Simulation summary

Crystal  Space group  Case  Method  Calculated direct band gap [eV]
calcium nitride hydride  #227  (110) surface, 8.8 Å film  HSE06  1.563